Simulation summary

crystal, symmetry, case, theory, remark, result
rock-salt GaN doped with 29.2 at.% Sc (cation basis), -, "fully relaxed, single Ga₃₄Sc₁₄N₄₈ SQS", r2SCAN+rVV10, -, average Bader charge of Ga 1.71 e; average Bader charge of Sc 1.92 e; average Bader charge of N -1.77 e
CuAu-I ordered GaInAs₂, -, "vacant Ga site (Va(Ga)), alloy with ordered site occupancies, energetically preferred defect structure taken separately for each charge", r2SCAN, not checked against measurements, "defect relaxation volume in charge state -3 at EF = E_VBM -13.3 Å3; defect relaxation volume in charge state -3 at EF = E_CBM -59.4 Å3; ∂E^f/∂ε_biax, (001) plane, tensile ε > 0, q = -3, EF = VBM 124 meV/%; sensitivity of the formation energy to tensile strain along [100] of the tetragonal unit cell with transverse directions stress-free, charge state -3, EF = VBM 61 meV/%"
adsorbed MoO(OH)Cl₂ on Mo(321), -, -, rev-vdW-DF2, -, net Bader charge of the adsorbate -1.87 e; Δφ on adsorption at 1.11 nm² per adsorbate 0.12 eV; top harmonic vibrational frequency of the adsorbed species 3429 cm⁻¹
the aqueous reaction Si(OH)3(CH3) + S(O)2(OH)(OOH) → Si(OH)3(OCH3) + H2SO4, -, "undissociated molecules at 1 mol/L in pure water, no explicit solvent", DLPNO-CCSD(T)/CBS//B3LYP-D4 plus ωB97M-V/SMD solvation, checked against only a few measurements, reaction Gibbs energy ΔrG at 25 °C -355.9 kJ mol⁻¹
InP, -, "Ru interstitial (Ruᵢ), chemical potentials referenced to the elemental phases", rev-vdW-DF2 with HSE06 band edges, a lower state may be missing; not checked against measurements, E_form (EF at midgap) 3.31 eV; most stable charge state with the Fermi level at midgap 1 e
amorphous-phase InGaZnO₄, -, "Zn atom (neighbours O at 1.90, 1.96 and 2.02 Å; nearest metal In at 3.03 Å; 1.89 Å from the defect) at an O vacancy (charge +1; the missing O was bonded to 2 In and 2 Zn; nearest metals Zn at 1.9 Å, In at 2.1 Å, In at 2.4 Å, Ga at 3.0 Å and Zn at 3.4 Å)", r2SCAN, a learned potential made the glass; it may ionize in a larger cell; this form is never the stable one in HSE06, site-projected s spin magnetisation (PAW sphere) 0.044 electrons; p component of the local spin magnetization in the PAW sphere 0.040 electrons; d-orbital spin population in the atom's PAW sphere 0.007 electrons
the aqueous oxidation of the Ge-Si bond of GeH(OH)2-SiH3 (a cluster model of SiGe) by H2O2, -, "3 further explicit waters, etchant at 1 mol/L, multistep oxidation", B3LYP-D4/C-PCM, this method missed its lab check; ωB97M-V's barriers for Ge and SiGe are far above those from measured etch rates, rise in G at 25 °C evaluated between the same two points as the ωB97M-V barrier 86.1 kJ mol⁻¹
monoclinic HfO₂, P2₁/c, "N–N complex (Nᵢ–Nᵢ), charge -1, spin 1/2, about Ci symmetry, nucleus: O with 4 Hf at 2.13 to 2.24 Å, 3.97 Å from the atom with the most spin, mean of 2 alike", HSE06, -, isotropic hyperfine parameter a for ¹⁷O -2.93 MHz; ¹⁷O anisotropic hfi parameter (A∥ − a)/2 -1.12 MHz; ¹⁷O quadrupole coupling constant 0.57 MHz; nuclear quadrupole coupling asymmetry η 0.72; atomic spin population (Voronoi partitioning) 0.007 electrons; integrated p spin density inside the atomic PAW sphere 0.005 electrons
clean W(110), -, "reaction CoCp(CO)2 → C7H4CoO2* + H* (by C-H scission; CoCp(CO)2 = dicarbonyl(cyclopentadienyl)cobalt), 1.13 nm² supercell", rev-vdW-DF2//r2SCAN+rVV10, r2SCAN+rVV10 missed its lab check on barriers; the adsorbed molecule has a nearly broken bond, energy barrier with respect to the adsorbed state 0.93 eV
hcp Os, -, -, LAK, not checked against measurements, Fermi surface area (both spin channels included) 53.0 Å⁻²; average Fermi velocity 8.52 ×10⁵ m/s; DOS at EF 0.551 states/(eV atom)
clean Ru(0001), -, "(cyclopentadienyl)tris(dimethylamido)hafnium adsorbed on a full inhibitor layer of ethanol (bound by EtOH → C2H5O* + ½ H2; 5.7 per nm²), less one molecule per cell,, A = 1.57 nm², P = 10 Pa", transition-state theory on optB88-vdW//r2SCAN+rVV10, not checked against measurements; with estimated vibrations, "log10(equilibrium coverage) of the molecularly adsorbed species at 250 °C, as a fraction of sites and with reactions neglected -7.8"
amorphous Ta₂O₅ surface with an OH density of 4.7 nm⁻², -, "reaction [C4H9S]* + HfCl4 → Cl* + [C4H9S]HfCl3* at a full inhibitor layer of butanethiol (bound by BuSH + OH* → C4H9S* + H2O; 3.1 per nm²), less one molecule per cell,, 1.27 nm² supercell", ωB97M-V//r2SCAN+rVV10, not checked against measurements; an unconfirmed saddle; one patch of a glass that a learned potential made; the slab has a lower form, energy of the transition state with respect to the separated reactants -1.16 eV; energy barrier with respect to the adsorbed state 0.77 eV
bixbyite In₂O₃, -, "F interstitial (Fᵢ), charge state 0, total spin 1/2, approximate point group C1", HSE06, -, total fluorine spin population 0.07 electrons; total indium spin population -0.02 electrons; total oxygen spin population 0.94 electrons
fluorine-terminated silicon (110) with one Si-F bond per top-layer atom, -, "etch step (*Si)(*SiF)SiF2 + HF(g) → (*SiF)SiF3 + *SiH (HF breaking the Si-Si back bond; once the site has reacted with 1 F2), 1.25 nm² surface cell", r2SCAN+rVV10, not checked against measurements, reactant adsorption energy (negative if bound) -0.34 eV; E(product) − E(separated reactants) -2.00 eV
the gas-phase ion-pair formation e⁻ + PH2Cl → PH2⁺ + Cl⁻ + e⁻, -, -, B2GP-PLYP-D3(BJ)//ωB97X-D3(BJ), not checked against measurements, thermodynamic energy threshold E_thr at 0 K 9.50 eV
gas-phase dissociation SnCl3(OiPr)⁺ → SnCl3 + OiPr⁺ (rearranged), -, -, ωB97M-V//ωB97X-D3(BJ), not checked against measurements; the ion is at best metastable, dissociation energy D_0 -0.92 eV
KAu4In2, I4/mcm, r2SCAN structure, r2SCAN with spin–orbit coupling, -, areal ballistic conductance for transport normal to the (001) plane 0.541 ×10¹⁵ S/m²; areal ballistic conductance for transport normal to the (100) plane 0.269 ×10¹⁵ S/m²; areal ballistic conductance for transport normal to the (110) plane 0.262 ×10¹⁵ S/m²; areal ballistic conductance for transport normal to the (101) plane 0.447 ×10¹⁵ S/m²; areal ballistic conductance for transport normal to the (111) plane 0.403 ×10¹⁵ S/m²
the gas-phase reaction HfCl3(OiPr) → HfCl3 + OiPr, -, -, CCSD(T)//PBE0-D3(BJ), not checked against measurements, reaction enthalpy for bond cleavage at 298 K 537.9 kJ mol⁻¹
gaseous Ge(O)H2, -, name: dihydridooxogermanium, ωB97X-D3(BJ), -, d(Ge–O) 1.630 angstrom; Ge–H distance (center to ligand) 1.536 angstrom; H–Ge–H angle 113 degrees; angle subtended at Ge by H and O 123 degrees
zinc-blende SiC, -, "Ni replacing Si (Ni(Si)), N↑ − N↓ equivalent to 2 μB at q = 0 and 3 μB at q = -1", r2SCAN, such energies were too low in their lab check, "Eem for electron capture at q = 0 (vertical, if radiative) 0.61 eV; E_opt (vertical), electron photoionization to the conduction band from charge -1 1.11 eV; vertical PL energy, valence band hole captured by the defect at q = -1 0.62 eV; vertical hole photoionization energy of the defect in charge state 0 1.11 eV"
clean (110)-oriented GaSb surface, -, "reaction Al (adatom) + Ga (top layer) → Al (top layer) + Ga (adatom) (an adatom's exchange into the top layer), 1.58 nm² surface cell", rev-vdW-DF2//r2SCAN+rVV10, not checked against measurements; its electronic state is in doubt, barrier height 0.57 eV; barrier for the back reaction out of an intermediate 0.95 eV
hafnon (HfSiO₄), -, "oxygen divacancy (Va(O)–Va(O)), charge -3, spin 1/2, about C1 symmetry, nucleus: Hf with 6 O at 2.19 to 2.68 Å and 1 Hf at 3.06 Å, with the most spin", HSE06, "hardly checked against measurements for such a metal; the orbital term is left out, and may be large; the isotropic part lacks core polarization", hafnium-177 hyperfine interaction tensor eigenvalue closest to zero -27.3 MHz; principal component of A(¹⁷⁷Hf) with the second-largest magnitude -31.4 MHz; hafnium-177 hyperfine interaction tensor eigenvalue farthest from zero -59.3 MHz
the gas-phase dissociation BClI → BCl + I, -, -, CCSD(T)//ωB97X-D3(BJ), not checked against measurements, ΔE_diss(0 K) 1.70 eV
gas-phase dissociation AuMe⁺ → Au⁺ + CH3, -, -, ωB97M-V//ωB97X-D3(BJ), "not checked against measurements; unsure, as CCSD(T) disagrees", dissociation energy D_0 2.22 eV
reaction Ni(EtCp)* → Ni(cyclo[C(CHCH3)CHCHCHCH])* + H* on Si-terminated NiSi2(111), -, -, rev-vdW-DF2, this method puts whole depositions too far uphill; a bond is so stretched that an adsorbate may be little more than its pieces, ΔEr (each adsorbed species calculated separately) -0.09 eV
a-InGaZnO (In:Ga:Zn = 5:1:6), -, "O atom (bonded to 2 In and 1 Zn at 1.92 to 2.14 Å), sample 4, generated by quenching, no defect introduced", r2SCAN with semicore states, such values missed their lab check; a learned potential made the glass, ¹⁷O quadrupole coupling constant (C_Q) 4.62 MHz
a-In-Zn-O (cation ratio In:Zn = 1:1), -, "O atom (bonded to 3 In; to 3 In and 1 Zn without the defect; 1.94 Å from the defect) at an O vacancy (charge +2; the missing O was bonded to 4 In; nearest metals In at 1.8 Å, In at 2.3 Å, In at 2.7 Å, In at 2.7 Å and In at 3.4 Å)", r2SCAN, "not checked against measurements; a learned potential made the glass; the structure isn't a minimum in HSE06; includes a lasting rearrangement of the glass; without the cell's charged background, about 0.2 eV higher per unit of positive charge; with the core hole its sign may differ", "O 1s binding energy shift without final-state effects, relative to the O average in the defect-free film -0.01 eV; initial-state contribution to the O 1s binding energy shift, referenced to the same atom with no defect present -0.12 eV"
free-standing rutile (P42/mnm) TiO₂(101) slab with 6 cation layers, -, "2×1 surface unit cell, area 50 Å², H₂O adsorbed on both sides, 3 on each", r2SCAN on r2SCAN+rVV10 geometries, the same calculation in r2SCAN+rVV10 missed its lab check, "E_surf (mean of both faces, relative to the crystal and free H2O at 0 K) -0.03 J/m²; ΔE_ads per H₂O vs. the bare slab (exothermic if negative) -1.316 eV"
alpha-Al₂O₃, -, "C–C complex (C(Al)–C(Al)), lowest-energy configuration for each charge state", r2SCAN, not checked against measurements, defect relaxation volume in charge state +4 at EF = E_VBM 7.5 Å3; defect relaxation volume in charge state +4 at EF = E_CBM 39.3 Å3
a-InGaZnO (In:Ga:Zn = 5:1:3), -, "In atom (bonded to 5 O at 2.09 to 2.27 Å), sample 1, generated by quenching, no defect introduced", HSE06 on r2SCAN geometries, "such values missed their lab check, which had only other elements; a learned potential made the glass; the sign means little, as η is near 1", ¹¹⁵In nuclear quadrupole coupling constant (C_Q) 234 MHz
amorphous SiO₂ surface with an OH density of 4.1 nm⁻², -, "(cyclopentadienyl)tris(dimethylamido)hafnium adsorbed on a full inhibitor layer of bis(dimethylamino)dimethylsilane (bound by SiMe2(NMe2)2 + H* → SiC4H12N* + C2H7N; 2.1 per nm²), A = 1.45 nm², P = 10 Pa", transition-state theory on ωB97M-V//r2SCAN+rVV10, not checked against measurements; one patch of a glass that a learned potential made; the slab has a lower form; with estimated vibrations, "log10(equilibrium coverage) of the molecularly adsorbed species at 250 °C, as a fraction of sites and with reactions neglected -7.2"
gas-phase reaction GaH2(NiPr2) → GaH + HNiPr2, -, -, PBE0-D3(BJ), not checked against measurements, "one-step activation enthalpy at 298 K 231.1 kJ mol⁻¹; single-step entropy of activation, ΔS‡, at 298 K and 1 bar 4 J/(mol K)"